Simulation summary

When calcium-doped wurtzite ZnS (33.3% of cation sites) (stress-free, single Zn32Ca16S48 special quasirandom structure, collective polarization reversal through the hexagonal-BN-like intermediate) is calculated with r2SCAN+rVV10, the mean anion displacement between the two polarization states, relative to the cations is 1.369 Å and the path-averaged dynamical charge of the anion is -2.00 e.
We ran HSE06 hybrid DFT on a Mn-on-Si substitution (MnSi) in zinc blende CSi (3C polytype, charge -1, spin 2, about Cs symmetry, nucleus: Si with 4 C at 1.83 to 1.89 Å, 3.11 Å from the atom with the most spin) (remark: the isotropic part lacks core polarization) and found that its weakest principal silicon-29 hyperfine coupling is -6.37 MHz, its ²⁹Si A-tensor principal component of second-largest magnitude is -6.72 MHz and its largest-magnitude principal component of A(²⁹Si) is -8.05 MHz.
We ran r2SCAN meta-GGA on an O atom (bonded to 2 In and 1 Zn at 1.98 to 2.15 Å) in non-crystalline In–Ga–Zn oxide with [In]:[Ga]:[Zn] = 2:1:3 (quenched, defect-free, sample ID 4) (remark: such values missed their lab check; a learned potential made the glass) and found that its ¹⁷O quadrupole coupling C_Q (eQV_zz/h) is -3.57 MHz and its EFG asymmetry parameter η is 0.32.
We ran harmonic transition-state theory on RPBE//rev-vdW-DF2 on the reaction SiH2I2* → SiH2I* + I* on Si-terminated IrSi(011) (axes b < a < c) precovered with 4.4 PF3 per nm² (simulation cell of 1.57 nm² in the surface plane) (remark: the reactant is unbound in this method, so this means little) and found that its log10(kf/s⁻¹) at 200 °C is -16.0, its log10(kf/s⁻¹) at 300 °C is -11.2 and its log10(kf/s⁻¹) at 400 °C is -7.8.
We ran harmonic transition-state theory on RPBE//rev-vdW-DF2 on the reaction Ir(Me-amd)(CO)2* → Ir(Me-amd)(CO)* + CO* on Ir(111) precovered with 11.2 Al per nm² (1.61 nm² cell, Me-amd: N,N'-dimethylacetamidinate) (remark: the surface itself rearranges; an adsorbed state may be short-lived; the barrier may be far too high, as the path may not begin at the reactant's lowest pose; the search may have missed a lower arrangement of the layer; may be too fast, as any rise to the separated fragments isn't counted) and found that its log10(kf/s⁻¹) at 200 °C is -3.5, its log10(kf/s⁻¹) at 300 °C is -0.4 and its log10(kf/s⁻¹) at 400 °C is 1.7.
We ran DFT (PBEsol) on polar orthorhombic Hf0.5Zr0.5O2 (space group 29) with cation-site Lu at 6.25% and compensating O vacancies on 1.56% of the O sublattice (Hf15Zr15Lu2O63 SQS (one configuration), (111) film strained biaxially by 0%, collective polarization reversal with role reversal of polar and spacer layers) (remark: not checked against measurements) and found that its barrier height for polarization switching is 48.0 meV per formula unit, its energy difference between the reversed and initial states at fixed dopant positions is 14.4 meV per formula unit and its spontaneous polarisation along c, taken as half the switched charge is 49.8 μC cm⁻².
When an O atom (bonded to 1 In and 2 Ga; 3.29 Å from the defect) at an O vacancy holding two H (charge +2; as one H on metal and a hydroxyl; the missing O was bonded to 1 In and 2 Ga; nearest metals Ga at 1.8 Å, In at 2.2 Å, Ga at 2.5 Å, Ga at 3.4 Å and Ga at 3.8 Å) in amorphous In-Ga-Zn oxide (In:Ga:Zn = 2:3:1) is calculated with LAK on r2SCAN geometries (remark: such values missed their lab check; a learned potential made the glass), the ¹⁷O quadrupole coupling C_Q (eQV_zz/h) is 4.63 MHz.
We ran r2SCAN+rVV10 on a single Co adatom on monolayer WSe2 under 1.5% of biaxial tension (remark: this method missed its lab check on barriers; a lower route may have been missed; the adatom is metastable, as it's lower once it enters or rearranges the surface; it may sink or react before it hops) and found that its adatom migration barrier for hopping in the most favorable direction is 0.912 eV.
We ran r2SCAN meta-GGA on interstitial H adjacent to a Se vacancy defect (H_{i}–Vac_{Se}) in zinc blende SeZn in F-43m, #216 (q = +1) and found that its avg. Bader charge (2 Zn sites, 2.0 Å from defect center) is 0.81 e, its avg. Bader charge (2 Zn sites, 3.3 Å from defect center) is 0.77 e, its avg. Bader charge (4 Se sites, 3.7 Å from defect center) is -0.80 e, its avg. Bader charge (2 Se sites, 3.8 Å from defect center) is -0.80 e, its avg. Bader charge (2 Se sites, 4.1 Å from defect center) is -0.79 e and its avg. Bader charge (4 Se sites, 4.3 Å from defect center) is -0.79 e.
When N on Si's site near the interface of nitrided SiO2 on Si(001) (Si side of interface 1, d = 4.2 Å) is calculated with HSE06 hybrid DFT (remark: one site in one model; this method missed its lab check), the energy of the +1/0 charge transition level above the valence-band maximum of silicon is 0.06 eV and the energy of the 0/-1 charge transition level above the valence-band maximum of silicon is 0.92 eV.
We ran HISS + one-dimensional multiphonon theory with HSE06 coupling on Mg on Zn's site next to a vacancy of In in InGaZnO4 in P2/m (with its cations ordered, on the In site with 6 O neighbours at a mean 2.19 Å, net spin 2 μB at charge -1 and 1 μB at charge -2) (remark: the same atoms are lower as another defect; such values missed their lab check badly, and real capture can be far faster) and found that its electron trapping cross-section at 300 K, direct multiphonon mechanism, trap charge -1 before capture is 8.5e-19 cm².
We ran HSE06 on r2SCAN+rVV10 geometries on rock salt-type ZnO:Mn (33.3% of cations) (stress-free, Zn32Mn16O48 SQS supercell, one configuration) (remark: this method missed its lab check; a structure has almost no gap, so the k-mesh may be too coarse) and found that its calculated band gap (counting any defect levels) is 0.93 eV.
When an isolated Cu adatom at the B-type step (triangular microfacet) on Ni(111) is calculated with transition-state theory on RPBE (remark: the same calculation in r2SCAN+rVV10 missed its lab check on barriers; the prefactor is assumed, and may be tenfold off), the interlayer mass-transport rate per path, exchange mechanism, downward, at 25 °C is 230000 s⁻¹, the interlayer mass-transport rate per path, exchange mechanism, downward, at 100 °C is 5.6e+06 s⁻¹, the interlayer mass-transport rate per path, exchange mechanism, downward, at 250 °C is 2.1e+08 s⁻¹ and the interlayer mass-transport rate per path, exchange mechanism, downward, at 400 °C is 1.6e+09 s⁻¹.
We ran transition-state theory on ωB97M-V//r2SCAN+rVV10 on the ligand transfer F* + SOCl2 → Cl* + SOFCl, which hands Cl to a top Li atom (originally bonded to 5 F) on (100) surface of LiF (lateral cell area of 1.18 nm²) (remark: r2SCAN+rVV10 missed its lab check on barriers; a lower path may exist; this method's largest rise lies between other states) and found that its base-10 logarithm of the forward rate per unoccupied site in s⁻¹, from the gas at 1 Torr, 150 °C is -10.0, its base-10 logarithm of the forward rate per unoccupied site in s⁻¹, from the gas at 1 Torr, 250 °C is -8.0, its base-10 logarithm of the forward rate per unoccupied site in s⁻¹, from the gas at 1 Torr, 350 °C is -6.6, its log10 k (k in s⁻¹) at 150 °C, starting from the adsorbed state is -2.6, its log10 k (k in s⁻¹) at 250 °C, starting from the adsorbed state is 0.2 and its log10 k (k in s⁻¹) at 350 °C, starting from the adsorbed state is 2.1.
When interstitial Be (Be_{i}) in NTa in P-62m, #189 is calculated with r2SCAN meta-GGA (remark: not checked against measurements; may not be converged with the cell's size), the dissolution energy of Be, referenced to bulk Be is 4.89 eV.
We ran HISS on a Fe-on-Ti substitution (FeTi) in anatase (O2Ti) (M_tot = 5 μ_B at q = -1, M_tot = 4 μ_B at q = -2) (remark: such barriers missed their lab check, and real ones can be far lower) and found that its classical barrier for electron capture at charge state -1 (configuration-coordinate diagram) is 0.05 eV and its Eb (Marcus), electron capture, q = -1 is 0.05 eV.